Calculated properties

CrLiGe2O6 (C2/c, no. 15) / r2SCAN+U / crystal density: 4.47 g cm⁻³ / ΔE vs. competing phases: 43 meV/atom
Ti2LaLiO6 (R3, no. 146) / r2SCAN meta-GGA / crystal density: 4.39 g cm⁻³ / ΔE vs. competing phases: 46 meV/atom / cohesive energy Ec: 6.51 eV atom⁻¹
Be11SiB2C4 (P-4m2) / r2SCAN+rVV10 / crystal density: 2.48 g cm⁻³ / ΔE vs. competing phases: 47 meV/atom / cohesive energy Ec: 5.23 eV atom⁻¹
strontium gallium tantalate (I4/m, no. 87) / r2SCAN meta-GGA / crystal density: 7.07 g cm⁻³ / ΔE vs. competing phases: -35 meV/atom / cohesive energy Ec: 6.19 eV atom⁻¹